hydroxylated m-ZrO<sub>2</sub>(-111) surface (4.5 bridging OH/nm²), reaction O-H* + MoCl5 → O-MoCl4* + HCl, supercell area of 1.33 nm²
functional: r²SCAN+rVV10
remark: this method missed its lab check on barriers; a lower path may exist
transition-state energy (relative to the separated reactants): -2.09 eV

the reaction SiHOC(CH3)(CHC(CH3)(O))* → SiOC(CH3)(CHC(CH3)(O))* + H* on Si-terminated PtSi(011) (axes b < a < c)
functional: harmonic transition-state theory on r²SCAN+rVV10//rev-vdW-DF2
remark: the same calculation in rev-vdW-DF2 missed its lab check on barriers
log10 of the forward rate constant in s⁻¹ (200 °C): 6.9
log10 of the forward rate constant in s⁻¹ (300 °C): 8.1
log10 of the forward rate constant in s⁻¹ (400 °C): 8.9
log10 of the backward rate constant in s⁻¹ (300 °C, per site at unit coverages): 6.8

monoclinic gallium sesquioxide, vanadium incorporated on the Ga sublattice, charge +2, on the Ga site with 4 O at 1.84 to 1.87 Å, atom: O with 1 V at 1.73 Å and 2 Ga at 1.93 to 2.12 Å, 1.7 Å from the defect
functional: DFT-r2SCAN
Bader charge of O (ground state): -1.10 e
change in the Bader charge of O (from the perfect crystal): 0.20 e

unsupported 3-cation-layer Hf<sub>0.5</sub>Zr<sub>0.5</sub>O<sub>2</sub> (001) slab cleaved from the monoclinic P21/c phase, plane-by-plane Hf/Zr ordering, uncovered surfaces
functional: r²SCAN+rVV10
remark: not checked against measurements; it may have no barrier to the lower form; only metastable
surface stress along the cell's 5.11 Å edge (positive if tensile): 2.10 N/m
surface stress perpendicular to the cell's 5.11 Å edge (positive if tensile): 2.16 N/m
magnitude of the shear surface stress along the cell's 5.11 Å edge: 4.00 N/m

an extra Cu atom in organosilicate glass (SiCOH) with one methyl group to each Si, charge 0, mean over cells
functional: DD-PBE0 on r²SCAN geometries
remark: not checked against measurements; the glass is a bond-switching model; charge or spin leaves the guest in some cells; a lower path may be missing
barrier to migrate 10 Å from its lowest site: 1.45 eV

5-atom bismuth cluster on the (0001) surface of ruthenium, minimum-energy configuration found, non-reacted with the surface
functional: RPBE
remark: the same calculation in r2SCAN+rVV10 missed its lab check
binding energy per atom against isolated adatoms (positive if bound): -0.01 eV
binding energy per atom against free atoms (positive if bound): 3.59 eV
energy to split into adsorbed clusters of 3 and 2 atoms: -0.26 eV

In-Ga-Zn oxide (amorphous, 2:1:3 metal atomic ratio), H on metal at an O vacancy holding two H (charge 0)
functional: LAK on r²SCAN geometries
remark: such values missed their lab check, which had only other elements; a learned potential made the glass
size of the quadrupole coupling C_Q of ²H (mean over 4 sites): 0.071 MHz
size of the quadrupole coupling C_Q of ²H (lowest of 4 sites): 0.034 MHz
size of the quadrupole coupling C_Q of ²H (highest of 4 sites): 0.092 MHz
scatter (1σ) of the size of the quadrupole coupling C_Q of ²H (over 4 sites): 0.026 MHz

WF6 adsorbed on AlN(0001), with NH2 on three in four of the top Al atoms and NH3 on the rest, coverage 1.00 per nm², intact
functional: HSE06-D3//r²SCAN+rVV10
remark: not checked against measurements; the gap nearly closes, so it's sensitive to the cell and method; the slab has an unscreened polarization field
adsorption energy (negative if bound): -0.34 eV